Simulation summary

- In3LaSc2 (P4/mmm), (1 1 0)-oriented surface, 10.2 Å film: v2-sregTM work function Φ 3.51 eV
- AgIn2NaTe4 (I-4), substitutional Cd on the Na site, 1 in 4: HSE06 calculated largest eigenvalue gap in the neighborhood of the Fermi level 1.174 eV, calculated energy gap between occupied and unoccupied states 0.000 eV
- BaPdRhSb2 (P4/nmm), (1 0 0)-oriented surface, 9.4 Å film: r2SCAN mean nearest-neighbour distance 2.753 Å, extent of the slab's atomic coordinates along the surface normal 7.385 Å, closest atom–atom distance 2.574 Å
- CoCu2Ni3 (P3m1), (11-20)-oriented surface, 3.7 Å film: EAM (force field) E_surf 2.00 J m⁻²
- PdCu5 (Cmmm), (100) surface, 3.7 Å film: SevenNet-l3i5 (machine-learned potential) E_surf 1.46 J m⁻²
- SrAg2Te2 (I4/mmm): PBEsol minimum optical phonon frequency ω_min at the Γ point (imaginary modes negative) 58.97 cm^-1
- Cl3FrTl (R-3), substitutional Cs on the Fr site, 1 in 6: mBEEF calculated largest eigenvalue gap in the neighborhood of the Fermi level 1.893 eV, calculated energy gap between occupied and unoccupied states 1.575 eV
- Ge6Se8Sn, nanosheet: r2SCAN ionization potential 5.64 eV
- CaMnP2O7 (P-1), Cl substituting for O (site 7 of 7), 1 in 28: HSE06 (remark: doubtful) calculated largest eigenvalue gap in the neighborhood of the Fermi level 2.477 eV
- Br4CuGa (I-4), neutral Ga vacancy defect, 30-atom cell, from the pure elements: HSE06 defect formation energy 5.52 eV
- Pb5S2SeSnTe3 (Pm): PET-OMat-S (machine-learned potential) formation energy per atom -0.43 eV/atom
- KNa2P (Pmmn), (1 0 0)-oriented surface, 9.8 Å film: TASK E_vac − E_CBM 1.00 eV